Ga₆P₃Sb₂As(100) slab in C2, #5, 18.4 Å film by DFT (r2SCAN) -> E_vac − E_VBM 5.05 eV
Al3P2As in I-4m2, (100) surface, 9.9 Å film by DFT (PBE) -> E_vac − E_VBM 5.52 eV
PbBrI in R3m, #160, freestanding sheet, 2 layers by DFT (LDA) (remark: doubtful) -> E_vac − E_VBM 6.72 eV
6H-ZnS in P63mc, (10-10) surface, 10.8 Å film by revPBE+D3 -> E_vac − E_VBM 4.74 eV; vs lab value: ZnS (phase not stated): ionisation energy 7.5 eV (photothreshold)
SnPtS₂Se₂ in P2/m, #10, freestanding sheet, 1 layer by r2SCAN+D3(BJ) -> E_vac − E_VBM 6.25 eV
Mo₂S₃Se in C2/m, #12, freestanding sheet, 2 layers by PBE+D3(BJ) -> E_vac − E_VBM 5.63 eV
CrOCl in Pmmn, #59, freestanding sheet, 3 layers by rVV10 -> E_vac − E_VBM 5.86 eV
In5P4As in Imm2, (100) surface, 6.4 Å film by DFT (PBE) -> E_vac − E_VBM 5.15 eV
vacancy-ordered double perovskite Cs₂SnCl₆(111) slab, 6.2 Å film by DFT (LDA) -> E_vac − E_VBM 6.97 eV
Al₂O₃(010) slab in Pnnm, #58, 19.4 Å film by DFT (PBEsol) -> E_vac − E_VBM 7.44 eV
bromellite (BeO), (112̄0) face, 5.4 Å film by PBE0@PBE -> E_vac − E_VBM 9.07 eV
SrSiN₂(010) slab in P2₁/c, #14, 7.3 Å film by DFT (PBE) -> E_vac − E_VBM 3.53 eV